First-principles data

crystal	symmetry	method	remark	energy relative to the composition-weighted average of Pb4SnS3Se2 and Pb4SnS3Te2 in their Imm2 forms [meV atom⁻¹]
Pb4SnS3TeSe	Imm2	HSE06	doubtful: the cell and its end members may not have kept one structure	1.125